{"compound": "sodium yttrium carbonate (NaY(CO₃)₂)", "space_group": "Pmc2₁", "method": "r²SCAN", "crystal density [g cm⁻³]": 3.56, "E_coh [eV per atom]": 6.02}
{"compound": "MnO₅Sr₄", "space_group": "P-1", "method": "r2SCAN+U", "crystal density [g cm⁻³]": 5.04, "signed distance to the hull of all other phases (positive above) [meV/atom]": 71}
{"compound": "Cr3FeB2", "space_group": "Fdd2", "method": "PBE", "crystal density [g cm⁻³]": 7.06, "signed distance to the hull of all other phases (positive above) [meV/atom]": 6, "E_coh [eV per atom]": 5.33, "Fermi-level density of states [per eV per atom]": 0.84}
{"compound": "Be₂MgN₂", "space_group": "P-3m1", "method": "r2SCAN+rVV10", "crystal density [g cm⁻³]": 3.10, "signed distance to the hull of all other phases (positive above) [meV/atom]": -99, "E_coh [eV per atom]": 5.10}
{"compound": "ClHfLa₂N₃", "space_group": "P4/nmm", "method": "PBE", "crystal density [g cm⁻³]": 7.08, "signed distance to the hull of all other phases (positive above) [meV/atom]": -101, "E_coh [eV per atom]": 6.35}
{"compound": "Na₂NiO₆Sn₂", "space_group": "C2/m", "method": "r2SCAN+U", "crystal density [g cm⁻³]": 5.27, "signed distance to the hull of all other phases (positive above) [meV/atom]": 12}
{"compound": "Ac₂Ba₄GeTe₅", "space_group": "P-3m1", "method": "r2SCAN+rVV10", "crystal density [g cm⁻³]": 5.84, "signed distance to the hull of all other phases (positive above) [meV/atom]": 15, "E_coh [eV per atom]": 4.64}
{"compound": "cobalt titanate (CoTiO₃)", "space_group": "R3c", "method": "r2SCAN+U", "crystal density [g cm⁻³]": 4.99, "signed distance to the hull of all other phases (positive above) [meV/atom]": 19, "expt.": "CoTiO3 (ilmenite type, R-3): density = 4.986 g/cm³ (298 K, X-ray diffraction)"}
{"compound": "Ag₂CsF₆", "space_group": "Aea2", "method": "r²SCAN", "crystal density [g cm⁻³]": 5.03, "signed distance to the hull of all other phases (positive above) [meV/atom]": 76, "E_coh [eV per atom]": 2.95}
{"compound": "B₂C", "space_group": "P4/mmm", "method": "r²SCAN", "crystal density [g cm⁻³]": 1.83, "signed distance to the hull of all other phases (positive above) [meV/atom]": 259, "E_coh [eV per atom]": 6.51}
{"compound": "BaCu₂P₄", "space_group": "I4/mmm", "method": "r2SCAN+rVV10", "crystal density [g cm⁻³]": 4.91, "signed distance to the hull of all other phases (positive above) [meV/atom]": 48, "E_coh [eV per atom]": 4.07, "Fermi-level density of states [per eV per atom]": 0.28}
{"compound": "Li2MgFeH6", "space_group": "P-3m1", "method": "r²SCAN", "crystal density [g cm⁻³]": 1.77, "signed distance to the hull of all other phases (positive above) [meV/atom]": 58, "E_coh [eV per atom]": 2.66}